Simulation summary

R-3 CaSnF6(01-12) on Imma Zn2SnO4(101) [spinel (111)]; r²SCAN+rVV10 with HSE06 band edges; valence band offset Ev(CaSnF6) − Ev(Zn2SnO4): -3.59 eV; conduction band offset Ec(CaSnF6) − Ec(Zn2SnO4): 1.56 eV
2D heterostructure platinum diselenide/ZnPS3; r²SCAN+rVV10 with HSE06 band edges (remark: this method failed a lab check: barrier for holes); valence band offset Ev(ZnPS3) − Ev(PtSe2): -0.978 eV